DFT results

Crystal; Space group; Case; Functional; ZT_max (n-type, T = 900 K, κph scaled from 300 K)
Cu2GaAlTe2S2; C2; -; derived from AMSET without the carriers' screening of phonons (r2SCAN's bands fitted to HSE06's, with spin-orbit coupling), and from the phonons' Boltzmann equation (r2SCAN); 0.54
CdZn3O4; P-43m; -; derived from AMSET without the carriers' screening of phonons (r2SCAN's bands fitted to HSE06's, with spin-orbit coupling), and from the phonons' Boltzmann equation (r2SCAN+rVV10); 0.077
Mg2Cd3TeS4; Cmc2_1; temperature: 300; derived from AMSET without the carriers' screening of phonons (r2SCAN's bands fitted to HSE06's, with spin-orbit coupling), and from the phonons' Boltzmann equation (r2SCAN); 0.294
W3TeO12; P1; -; derived from AMSET without the carriers' screening of phonons (r2SCAN's bands fitted to HSE06's, with spin-orbit coupling), and from the phonons' Boltzmann equation (r2SCAN+U); 0.070
MgZnO2; P3m1; -; derived from AMSET without the carriers' screening of phonons (r2SCAN's bands fitted to HSE06's, with spin-orbit coupling), and from the phonons' Boltzmann equation (r2SCAN); 0.0181
Zn5In2Te8; I-4m2; -; derived from AMSET without the carriers' screening of phonons (r2SCAN's bands fitted to HSE06's, with spin-orbit coupling), and from the phonons' Boltzmann equation (r2SCAN+rVV10); 0.568
GaO (gallium monoxide); Imm2; -; derived from AMSET without the carriers' screening of phonons (r2SCAN's bands fitted to HSE06's, with spin-orbit coupling), and from the phonons' Boltzmann equation (r2SCAN); 0.0314
Ag2ZnSiSe3S; Cm; -; derived from AMSET without the carriers' screening of phonons (r2SCAN's bands fitted to HSE06's, with spin-orbit coupling), and from the phonons' Boltzmann equation (r2SCAN); 0.979
Cd2Zn2SeS3; C2; -; derived from AMSET without the carriers' screening of phonons (r2SCAN's bands fitted to HSE06's, with spin-orbit coupling), and from the phonons' Boltzmann equation (r2SCAN+rVV10); 0.175
La6UO12; R-3; -; derived from AMSET without the carriers' screening of phonons (r2SCAN's bands fitted to HSE06's, with spin-orbit coupling), and from the phonons' Boltzmann equation (r2SCAN); 0.0006
BaLaGa3O7; Cmm2; -; derived from AMSET without the carriers' screening of phonons (r2SCAN's bands fitted to HSE06's, with spin-orbit coupling), and from the phonons' Boltzmann equation (r2SCAN); 0.177